| formula | symmetry | system | functional | remark | result |
|---|---|---|---|---|---|
| Al₂O₃/Al₀.₂₅Ga₀.₇₅N(0001) interface | - | O vacancy with added F (charge +1; 0.8 Å into the amorphous Al2O3 from the interface at the Ga face (0001) of Al0.25Ga0.75N; nearest its centre are F at 0.0 Å, Al at 1.9 Å and Ga at 2.0 Å) in a stack | PBEsol on HSE06 geometries | atoms' shifts narrowly missed their lab check; one small model of the interface; the glass has partly ordered | defect-induced initial-state Ga 2p core-level shift for one atom 3.3 Å from the defect center 0.37 eV; defect-induced initial-state O 1s core-level shift for one atom 3.3 Å from the defect center 0.36 eV |
| hydroxylated monoclinic HfO₂(1̄11) with 2.3 terminal and 2.3 bridging OH/nm² | - | reaction O-H* + VOCl3 → O-VOCl2* + HCl (first ligand exchange), lateral cell area of 1.31 nm² | r²SCAN+rVV10 | this method missed its lab check on barriers; a lower path may exist; the products lie above the transition state; the saddle covers only part of the step; the saddle may be that of another motion | activation energy from the start of the reaction path 0.11 eV; E_TS − E(separated reactants) -1.18 eV |
| aqueous reaction S(O)2(OH)(OOH) + H16O2Si10 (SMILES O[Si]1(O)[SiH]2[SiH2][SiH]3[SiH2][SiH]([SiH2]2)[SiH2][SiH]1[SiH2]3) → H2SO4 + H16O3Si10 (SMILES O[Si]1(O)O[SiH]2[SiH2][SiH]3[SiH2][SiH]([SiH2]2)[SiH2][SiH]1[SiH2]3) | - | purely implicit solvation in pure water, undissociated molecules at 1 M | r²SCAN-D4/SMD//B3LYP-D4 | checked against only a few measurements | ΔG at 25 °C -522.3 kJ mol⁻¹ |
| gas-phase ligand exchange Rh(CH2CHCH2)3 + Al(N(CH3)2)3 → Rh(CH2CHCH2)2(N(CH3)2) + Al(CH2CHCH2)(N(CH3)2)2 | - | - | transition-state theory with Eckart tunneling on ωB97M-V//ωB97X-D3(BJ) | not checked against measurements; in ωB97M-V at 300 °C it's limited by the products' separation, so only an upper bound | log10 of the bimolecular rate constant in cm³/(molecule·s) at 100 °C (high-pressure limit) -30.0; log10 of the bimolecular rate constant in cm³/(molecule·s) at 200 °C (high-pressure limit) -25.3; log10 of the bimolecular rate constant in cm³/(molecule·s) at 300 °C (high-pressure limit) -22.3; log10 of the bimolecular rate constant in cm³/(molecule·s) at 400 °C (high-pressure limit) -20.5 |
| V_O defect in amorphous In-Zn oxide, In/Zn = 5/1 | - | 4 sites averaged, 3 In and 1 Zn around the O site | hybrid DFT (HSE06) | a learned potential made the glass; not checked against measurements | smallest single-jump barrier for the vacancy to move, charge +2 0.67 eV |
| amorphous phase of In-Ga-Zn-O with 1:1:4 cation stoichiometry | - | O atom (of a hydroxyl; neighbours Zn at 2.03 Å (which has 5 O), Zn at 2.06 Å (4 O), In at 2.33 Å (6 O); H at 0.997 Å; 1.0 Å from the defect) at interstitial H (charge +1; as a hydroxyl; nearest metals Zn at 2.4 Å, In at 2.5 Å, Zn at 2.5 Å, In at 2.6 Å and Zn at 2.7 Å), broadening width 1 eV, energies corrected to reproduce the experimental peak in ZnO | LAK with a full core hole on r²SCAN geometries | such values missed their lab check; a learned potential made the glass; includes a lasting rearrangement of the glass | O K-edge onset energy (σ = 0.25 Mb) 533.44 eV; O K-edge XAS centroid (528–548 eV) 539.33 eV; O K-edge absorption peak energy (single peak) 538.5 eV |
| β-Si3N4(0001) with 6.0 NH2 and 6.0 NH per nm² | - | etch step (*N)SiF3 + HCl(g) + NH3(g) → *NH + NH3(g) + SiClF3(g) (HCl breaking the last Si-N back bond, with NH3 as the proton's relay; once the site has reacted with 2 HF), 1.50 nm² cell | HSE06-D3(BJ)//r²SCAN+rVV10 with a ωB97M-V cluster correction | not checked against measurements; a proton is already shared or passed in the adsorbed state | simultaneous adsorption energy of both reactant molecules (below zero when bound) -1.58 eV |
| amorphous In-Ga-Zn oxide (In:Ga:Zn = 1:4:1) | - | O atom (bonded to 3 Ga; 2.71 Å from the defect) at interstitial H (charge -1; as H on metal; nearest metals Ga at 1.7 Å, Ga at 1.8 Å, Ga at 2.7 Å, Ga at 2.9 Å and Zn at 3.2 Å) | HSE06 on r²SCAN geometries | such values missed their lab check; a learned potential made the glass; usually not the lowest form at this charge | ¹⁷O NMR quadrupolar coupling parameter C_Q 5.91 MHz |
| (101) surface of α-cristobalite SiO₂ with 4.9 Q³ silanols/nm² | - | band of the O-H stretch of hydrogen-bonded OH bonded to Si (2 modes per cell) at the reacting site before the step Hf-O-H* + TiCl4 → Hf-O-TiCl3* + HCl (earlier: HfCl4 binds at O-H and loses Cl as HCl, then H2O replaces the grafted group's Cl with OH, releasing HCl (three times)), A_cell = 1.6 nm² | rev-vdW-DF2 | not checked against measurements | per-cell infrared absorption intensity for light polarized normal to the surface 440 km/mol |
| AlF3 | - | recoiling F atom, α-AlF3 structure, bonded to 2 Al, 176-atom cell at 0 K, kicked along [-0.74 -0.26 1 0.58], 97° from pointing at a bonded neighbour, on a line that passes 0.1 Å from the F atom 2.9 Å ahead, one trajectory after a recoil of 24.8 eV | HSE06 on r²SCAN geometries | not checked against measurements | stored energy of the relaxed damage 5.57 eV |
| the aqueous cleavage of the Si-N bond of Si(NH2)3-NH2 (a cluster model of silicon nitride) by OH⁻ | - | no further explicit waters, etchant at 1 mol/L, associative path | ωB97M-V/SMD//B3LYP-D4 | this method missed its lab check; with so few waters the separated reactants lie too high, so the etchant seems too reactive | electronic energy of the entrance-channel complex relative to the separated-reactant asymptote -8.8 kJ mol⁻¹; ΔE‡_el (separated reactants → TS1, Si-O bond formation) 19.4 kJ mol⁻¹; electronic energy of INT (adduct) relative to infinitely separated reactants -17.1 kJ mol⁻¹; electronic energy of TS2 (Si-N bond cleavage and H transfer) relative to the separated reactants 43.9 kJ mol⁻¹; electronic energy ΔE of the product complex referenced to the free reactants -77.8 kJ mol⁻¹ |
| homogeneous gas-phase protolytic reaction between TiH₂I₂ and H₂ producing TiH₃I and HI | - | - | ωB97X-D3(BJ) | - | bond length r(Ti–I) (reactant 1, reacting bond) 2.50 Å; MBO of the reacting Ti–I bond in reactant 1 1.24; Ti partial charge in the first reactant (Hirshfeld scheme) 0.34 e; length of the reacting H–H bond in the second reactant 0.76 Å; second-reactant H–H Mayer bond order for the bond that reacts 1.00 |
| gas-phase dissociative electron attachment e⁻ + InCl2(hfac) → InCl(hfac)⁻ + Cl | - | hfac: hexafluoroacetylacetonato | B2GP-PLYP-D3(BJ)//ωB97X-D3(BJ) | not checked against measurements | thermochemical onset at 0 K 0.23 eV |
| the aqueous cleavage of the Si-O bond of Si(OSiH3)(OH)2-OSiH3 (a cluster model of SiO2) by water | - | no further explicit waters, etchant at 1 mol/L, associative path | PBE0-D3(BJ)/SMD//B3LYP-D4 | this method missed its lab check | relative Gibbs energy of the pre-reactive complex (25 °C, separated reactants as zero) 5.3 kJ mol⁻¹; ΔG‡(TS1) vs. separated reactants (Si–O formation, 25 °C) 106.9 kJ mol⁻¹; relative Gibbs energy of the intermediate adduct (25 °C, separated reactants taken as zero) 97.8 kJ mol⁻¹; ΔG(TS2, Si–O cleavage + H transfer) vs. separated reactants at 25 °C 140.1 kJ mol⁻¹; product-complex free energy at 25 °C, referenced to the free reactants 30.8 kJ mol⁻¹ |
| adsorbed NH₂ on Ru(101̄5) bearing 1.2 preadsorbed 2,3-dimethylbutadiene (dmbd) molecules per nm² | - | 1.69 nm² cell, dmbd: 2,3-dimethylbutadiene | optB88-vdW//rev-vdW-DF2 | the same calculation in rev-vdW-DF2 missed its lab check on clean surfaces | E_f (vs. NH₃(g), H₂(g)) -1.27 eV |
| transition state of the gas-phase abstraction Rh(Me-amd)(CO)2 + O → Rh(CH3NC(CH2)NCH3)(CO)2 + OH | - | triplet path; Me-amd: N,N'-dimethylacetamidinate | ωB97X-D3(BJ) | - | absolute frequency of the imaginary mode 1911 1/cm; d(Rh–O) of the additional bond between the reactants 2.23 Å; Rh-O Mayer bond order (extra bond between the reactants) 0.61; Hirshfeld charge of the first reactant fragment 0.33 e; net unpaired spin population on the atoms from the first reactant 1.14 |
| phosphorus at the Σ13 (431)[1̄11] symmetric tilt boundary of face-centered cubic Cu | - | one segregated atom for every 0.98 nm² of boundary | RPBE | only its sign in r2SCAN was checked against measurements | solute-induced change in the work of separation per solute atom in the Rice-Wang model, lowest-energy site on either fracture surface (negative = embrittling) -0.54 eV |
| amorphous phase of In-Ga-Zn-O with 2:1:2 cation stoichiometry | - | O atom (bonded to 2 In and 1 Zn; 2.76 Å from the defect) at an O vacancy with one H 2.1 Å away (charge -1; as H on metal; the missing O was bonded to 3 In and 1 Zn; the metals nearest to the vacant site are Zn at 1.7 Å, In at 1.7 Å, In at 2.1 Å, In at 2.6 Å and Zn at 3.6 Å) | DFT (r2SCAN) | not checked against measurements; a learned potential made the glass; it may ionize in a larger cell; metals trap two of the electrons, and in HSE06 such forms are almost never as stable as charge +1; without the cell's charged background, about 0.2 eV higher per unit of positive charge; with the core hole its sign may differ | ΔE_B(O 1s, initial state) with respect to the pristine-film O average -0.46 eV; change in the atom's initial-state O 1s binding energy on introducing the defect -0.30 eV |
| beta-gallia | - | defect pair of a Si-on-Ga substitution and a Ca-on-Ga substitution, charge +1, spin 1/2, on the Ga site with 4 O at a mean 1.84 Å and the Ga site with 6 O at a mean 2.00 Å, about C1 symmetry, nucleus: Ca with 6 O at 2.18 to 2.32 Å, part of the defect, 2.32 Å from the atom with the most spin | hybrid DFT (HSE06) | - | ⁴³Ca nuclear quadrupole coupling constant -3.12 MHz; electric field gradient asymmetry parameter 0.51; local spin population from Voronoi analysis -0.002 electrons; integrated s spin density inside the atomic PAW sphere -0.001 electrons; d-orbital spin population in the atom's PAW sphere -0.001 electrons |
| C on Si's site near the interface of SiO2 on 4H-SiC(1-100) | - | 1.3 Å into the amorphous SiO2 from interface 1, at a site bonded to 4 O | hybrid DFT (HSE06) | one site in one model | total spin magnetization in charge state 0 0.00 μ_B; nearest-neighbor distance of the C atom, to O, charge state 0 1.390 Å; partial charge of the carbon atom from intrinsic atomic orbitals, charge state 0 0.78 e |
| gaseous AlMe2(CF3) | - | name: dimethyl(trifluoromethyl)aluminium | G0W0@ωB97X-D3(BJ)//ωB97X-D3(BJ) | - | BE of occupied level 1 (levels counted from the highest, degeneracies grouped) 10.9 eV |
| zirconium disilicide | Cmcm | B hopping between interstitial positions, kick-out configuration with B in place of Si at the energy minimum, transport along the fastest axis [100], B₂H₆/H₂ atmosphere with 1 bar of each gas, hypothetical dilute solution with no compound forming | r²SCAN + harmonic transition-state theory | not checked against measurements; one saddle of the network is mostly a move of host atoms, with an assumed prefactor; an unconverged hop may be higher | base-10 logarithm of the permeability in atoms per meter per second at 100 °C -19.9; base-10 logarithm of the permeability in atoms per meter per second at 400 °C 1.6; base-10 logarithm of the permeability in atoms per meter per second at 800 °C 11.8 |
| amorphous SrTiO3 | - | reaction Ti-O + NH3 → Ti-NH2 + H-O of one molecule with one Ti-O bond, at one 1.98 Å bond picked for a low transition state and for a low product, with the attacked Ti bonded to 5 O, and the leaving O to 3 Ti and 1 Sr at angles of 96°, 107° and 156° to the bond | PBE0-D3(BJ) on r²SCAN+rVV10 geometries | barely checked against measurements; a learned potential made the glass; other bonds change too; probably about 0.2 eV too low, to judge by coupled cluster on molecules; the search is unsure in glasses with a metal; the attacked bond doesn't fully break | E(TS) − E(free molecule) − E(empty glass) 0.00 eV; transition-state energy above the molecule's lowest state beside the bond 0.18 eV |
| amorphous phase of In-Ga-Zn-O with 1:1:2 cation stoichiometry | - | Zn atom (bonded to 4 O at 1.90 to 2.13 Å), quenched sample no. 8, free of defects | DFT (r2SCAN) | such values missed their lab check; a learned potential made the glass | ⁶⁷Zn NMR quadrupolar coupling parameter C_Q 30.0 MHz; quadrupolar asymmetry parameter η_Q 0.59 |
| niobium subnitride | P3̄1m | Mg-on-Nb substitution | PBEsol on r²SCAN geometries | not checked against measurements | Mg impurity formation energy, referenced to bulk Mg and bulk Nb 1.28 eV |
| iridium monosilicide | Pnma | Co diffusion by exchange with a vacancy, replacing iridium, paired with an iridium vacancy, b the shortest and c the longest axis | optB86b-vdW on r²SCAN geometries | not checked against measurements | vacancy–solute binding energy, positive for attraction 0.04 eV |
| amorphous In-Zn oxide (In:Zn = 1:2) | - | In atom (bonded to 6 O at 2.10 to 2.51 Å), defect-free, quenched sample 6 | HSE06 on r²SCAN geometries | such values missed their lab check, which had only other elements; a learned potential made the glass; the sign means little, as η is near 1 | ¹¹⁵In nuclear quadrupole coupling constant (C_Q) -247 MHz |
| a-GaZnO (Ga:Zn = 1:5) | - | Zn atom (bonded to 4 O; 3.88 Å from the defect) at an O vacancy holding one H (charge -1; as H on metal; the missing O was bonded to 1 Ga and 3 Zn; nearest metals Ga at 1.6 Å, Zn at 1.8 Å, Zn at 2.1 Å, Zn at 2.7 Å and Ga at 3.2 Å) | HSE06 on r²SCAN geometries | such values missed their lab check; a learned potential made the glass; metals trap two of the electrons, and in HSE06 such forms are almost never as stable as charge +1 | ⁶⁷Zn NMR quadrupolar coupling parameter C_Q 17.8 MHz |
| initially bare rutile GeO2(110), after adsorbing 2.8 HF per nm² | - | removal of one surface atom as H2O(g), 1.07 nm² cell | RPBE//r²SCAN+rVV10 | not checked against measurements; an upper bound; sensitive to the slab's thickness | minimum removal energy over the sites sampled, any ligands coming from the surface 2.23 eV |
| amorphous phase of In-Ga-Zn-O with 3:2:1 cation stoichiometry | - | O atom (bonded to 4 In; 3.90 Å from the defect) at an O vacancy (charge 0; the missing O was bonded to 4 In; nearest metals In at 1.7 Å, In at 2.1 Å, In at 2.1 Å, In at 2.3 Å and Ga at 3.3 Å) | HSE06 on r²SCAN geometries | such values missed their lab check; a learned potential made the glass | ¹⁷O NMR quadrupolar coupling parameter C_Q 3.00 MHz |
| w-aluminium nitride | - | defect pair of a missing N atom and a Si-on-Al substitution, μ_tot(q = +1) = 1 μB, μ_tot(q = 0) = 0 μB | DFT (r2SCAN) | such values missed their lab check | luminescence band width at 0 K for capture of an electron by the defect with charge +1 0.49 eV; 0 K emission peak width (FWHM) for capture of a VBM hole by the 0 charge state 0.53 eV |
| 4H-carborundum | - | defect pair of a vanadium-on-Si substitution and an As-on-Si substitution, first defect on the hexagonal (h) and second on the cubic (k) Si site, net magnetic moment 1 μB when the charge is +1 and 2 μB when it is 0 | HSE06 + one-dimensional multiphonon theory | from an extrapolated curve; other routes probably dominate; such values missed their lab check badly, and real capture can be far faster | hole trapping cross-section at 300 K, direct multiphonon mechanism, trap charge 0 before capture 6.1e-21 cm²; hole trapping cross-section at 150 K, direct multiphonon mechanism, trap charge 0 before capture 5.9e-21 cm²; hole trapping cross-section at 450 K, direct multiphonon mechanism, trap charge 0 before capture 1.1e-20 cm²; direct multiphonon rate coefficient for hole capture at T = 300 K into the defect with initial charge q = 0 5.6e-14 cm³/s; local Arrhenius activation energy of the cross-section for capturing a hole at charge 0, near 300 K 0.02 eV |